First-principles data

LaCe7 [Fm-3m, No. 225]; PBEsol; mixing energy relative to Ce and La in the Fm-3m structure: 38.72 meV atom⁻¹; DOS near EF (about ±0.4 eV): 2.731 states/eV per atom; max. Γ phonon freq. (computed cell): 139.3 cm⁻¹